DFT results

[MS2] ordered Hf0.5Zr0.25Ti0.25O2 (space group Cmm2, No. 35), -3% strain along [100], no Poisson relaxation (remark: doubtful): mean electron effective mass = 1.49 electron masses
[GFN1-xTB (tight binding)] GeBi2Te4 (space group R-3m, No. 166), +2% (0001) biaxial strain, out-of-plane dimension fixed: energy relative to the unstrained cell = 8.671 meV/atom, mean in-plane stress, positive in tension = 2.220 GPa